Computed values

Q: What does GFN1-xTB (tight binding) give for MoSSe [P-6m2] (remark: doubtful: it relaxed to a cell whose proportions differ from the given one's by over 8%)?
A: The average volume per atom is 19.0 Å³/atom.

Measurements on unstrained KTaO3 (perovskite, Pm-3m) find a band gap of 3.5 eV.
Task: estimate the DFT-PBEsol result for potassium metatantalate (KTaO3) [Pm-3m] (biaxial ε_∥ = -3%, (001) plane).
Answer: calculated bandgap 2.19 eV

Q: What does MACE-MPA-0+D3(BJ) (machine-learned potential) give for WMo3S8 [Pmm2] (biaxial ε_∥ = +2%, (010) plane)?
A: The average volume per atom is 18.4 Å³/atom.

Q: What does LAK give for WMo3Te8 [Imm2] (remark: doubtful: it includes the strain energy of another functional's geometry)?
A: The formation energy from the elements is -0.15 eV per atom.

Q: What does SCAN give for niobium monophosphide (NbP) [P-6m2]?
A: The average volume per atom is 16.1 Å³/atom.

Q: What does MEAM (force field) give for B19′ NiTi (remark: doubtful: it relaxed to a cell whose proportions differ from the given one's by over 8%)?
A: The lowest zone-centre optic mode frequency (negative when imaginary) is 194.8 cm⁻¹.

Q: What does DFT-PBE give for SnGe2Te3 [Cm]?
A: The conduction-band effective mass is 0.38 m_0.

Task: estimate the MEAM (force field) result for NiCu2 [I4/mmm] (biaxial ε_∥ = +0.8%, (001) plane).
Answer: lowest zone-centre optic mode frequency (negative when imaginary) 143.7 cm⁻¹

Task: estimate the HSE06@PBE result for In2AlN3 [P3m1].
Answer: calculated minimum vertical band gap 1.152 eV

Q: What does DFT (r2SCAN) give for Ti3Nb3SnSb [R3] (at the lattice parameters of Zr3Nb3SnSb)?
A: The DOS near E_F (about ±0.2 eV) is 1.448 states/eV per atom.

Task: estimate the DFT-PBEsol result for Ni3Sn2Bi2 [Cm].
Answer: a-axis length 12.43 Å, unit cell dimension b 4.108 Å, lattice parameter c 5.376 Å, calculated density 10.41 g cm⁻³, mean NN distance 2.620 Å and β (conventional cell) 105.1 deg

Q: What does CHGNet 0.3.0 (machine-learned potential) give for YSc2N3 [P-3m1]?
A: The average volume per atom is 12.7 Å³/atom.